Calculated properties

We ran revPBE on BaSnS2 (P21/c) and found that its energy of formation is -1.28 eV per atom.
We ran HSE06, corrected for spin-orbit coupling on Pb3O4 (P42/mbc) and found that its energy of formation is -0.86 eV per atom. As measured, Pb3O4 (P42/mbc) has a formation enthalpy of -171.7 kcal/mol, or -1.064 eV/atom (red lead, 298 K).